First-principles data

At the PBEsol ΔSCF on r²SCAN+rVV10 geometries level, an N atom (in C6H6N; bonded to H and C, and to Ga of the surface; accepting an H bond from N, donating an H bond to N) of the adsorbed product of the step NH2* + aniline → NHPh* + NH3 on GaN(10-10), with one NH2 on each top Ga and one H on each top N (coverage 1.01 per nm²) (remark: not checked against measurements; the product may have lower forms) shows a core-level N 1s binding-energy shift (relative to N bonded to 2 H and C in gaseous aniline) of -3.26 eV. According to HSE06 ΔSCF on r²SCAN+rVV10 geometries, an N atom (in F4H2MoN; bonded to 2 H and Mo) of the adsorbed product of the step N-MoF5* + NH3 → N-MoF4(NH2)* + HF (earlier: MoF6 binds at N-H and loses F as HF) on β-Si3N4(0001) with 6.0 NH2 and 6.0 NH per nm² (coverage 0.67 per nm²) (remark: not checked against measurements; the product may have lower forms; less sure, as electrons probably drifted into a level that the hole pulls down) has a core-level N 1s binding-energy shift (relative to N bonded to 3 H in gaseous NH3) of -3.52 eV. At the PBEsol ΔSCF on r²SCAN+rVV10 geometries level, an N atom (bonded to 3 C; one of 2 alike) of intact adsorbed 1,3-dimethylimidazol-2-ylidene on amorphous HfO₂ bearing 6.7 OH groups per square nanometer (coverage 0.84 per nm²) (remark: not checked against measurements; one small patch, and a learned potential made the glass) shows a core-level N 1s binding-energy shift (relative to N bonded to 3 C in gaseous IMe) of -0.23 eV. According to PBEsol ΔSCF on r²SCAN geometries, interstitial C in wurtzite AlN [P63mc] (charge -2, atom: N with 1 C at 1.54 Å and 3 Al at 1.76 to 1.90 Å, 1.5 Å from the defect) (remark: such values missed their lab check) has a core-level N 1s binding-energy shift (relative to the perfect crystal) of -2.05 eV. At the HSE06 ΔSCF on r²SCAN+rVV10 geometries level, an N atom (in a molecule with no bond to the surface; bonded to 2 C and Hf; one of 4 alike) of intact adsorbed Hf(NEtMe)4 on α-cristobalite SiO2(101) with 4.9 single silanols per nm² (coverage 0.61 per nm²) (remark: not checked against measurements; at best metastable, as a reacted form is lower) shows a core-level N 1s binding-energy shift (relative to N bonded to 2 C and Hf in gaseous Hf(NEtMe)4) of 0.22 eV. At the PBEsol ΔSCF on r²SCAN+rVV10 geometries level, an N atom (bonded to N) of intact adsorbed N2 on Ru(0001) with a quarter monolayer of atomic oxygen adsorbed at hcp hollows in a (2×2) arrangement (coverage 0.99 per nm²) (remark: not checked against measurements) shows a core-level N 1s binding-energy shift (relative to N bonded to N in gaseous N2, after adding the adsorbate-free surface's work function) of -5.80 eV. According to r²SCAN ΔSCF, V_O–N_O in α-alumina (charge +1, atom: N with 4 Al at 1.84 to 1.93 Å, part of the defect) (remark: such values missed their lab check) has a core-level N 1s binding-energy shift (relative to N on O's site at charge -1) of 1.54 eV, an initial-state part of the N 1s shift (relative to N on O's site at charge -1) of 1.83 eV and a final-state (screening) part of the N 1s shift (relative to N on O's site at charge -1) of -0.29 eV. According to r²SCAN ΔSCF on HSE06 geometries, an N atom (bonded to 1 Si at 1.84 Å, 1 Al at 1.91 Å and 2 Ga at 1.98 to 2.06 Å; 5.1 Å from the defect's centre; 0.7 Å into the Al0.25Ga0.75N from the interface at the N face (000-1) of Al0.25Ga0.75N) at an N vacancy (charge +3; 1.8 Å into the amorphous Si3N4 from the interface at the N face (000-1) of Al0.25Ga0.75N) in a stack of Si₃N₄ on polar-face Al₀.₂₅Ga₀.₇₅N (remark: atoms' shifts narrowly missed their lab check; one small model of the interface) has a core-level N 1s binding-energy shift (relative to the same atom without the defect) of 2.68 eV.